Ag2InGaS4 [I-4] | r2SCAN | average atomic basin volume of silver from Bader analysis 22.3 Å^3 | average atomic basin volume of indium from Bader analysis 18.8 Å^3 | average atomic basin volume of gallium from Bader analysis 12.6 Å^3 | average atomic basin volume of sulfur from Bader analysis 27.1 Å^3
SrCaRhGa [R3m, no. 160] | r2SCAN+rVV10 | average atomic basin volume of strontium from Bader analysis 30.5 Å^3 | average atomic basin volume of calcium from Bader analysis 30.9 Å^3 | average atomic basin volume of rhodium from Bader analysis 35.3 Å^3 | average atomic basin volume of gallium from Bader analysis 23.8 Å^3
Hf10Sn7 [P-31m] | r2SCAN | average atomic basin volume of hafnium from Bader analysis 17.5 Å^3 | average atomic basin volume of tin from Bader analysis 28.1 Å^3
CdI2-type VI2 [P-3m1] | r2SCAN+U+rVV10 | average atomic basin volume of vanadium from Bader analysis 13.3 Å^3 | average atomic basin volume of iodine from Bader analysis 42.2 Å^3
Cu3ZnNi4O12 [Im-3] | r2SCAN+U | average atomic basin volume of copper from Bader analysis 8.5 Å^3 | average atomic basin volume of zinc from Bader analysis 9.5 Å^3 | average atomic basin volume of nickel from Bader analysis 6.9 Å^3 | average atomic basin volume of oxygen from Bader analysis 9.8 Å^3
C9H11Br2NO5 [P-1, no. 2] | r2SCAN+rVV10 | average atomic basin volume of carbon from Bader analysis 7.0 Å^3 | average atomic basin volume of hydrogen from Bader analysis 5.7 Å^3 | average atomic basin volume of oxygen from Bader analysis 15.6 Å^3 | average atomic basin volume of nitrogen from Bader analysis 5.9 Å^3 | average atomic basin volume of bromine from Bader analysis 34.8 Å^3
CsCu4S3 [P4/mmm, no. 123] | r2SCAN | average atomic basin volume of cesium from Bader analysis 33.1 Å^3 | average atomic basin volume of copper from Bader analysis 12.6 Å^3 | average atomic basin volume of sulfur from Bader analysis 22.5 Å^3
K2PtCl6 [I4/m] | r2SCAN+rVV10 | average atomic basin volume of potassium from Bader analysis 21.0 Å^3 | average atomic basin volume of platinum from Bader analysis 14.1 Å^3 | average atomic basin volume of chlorine from Bader analysis 28.2 Å^3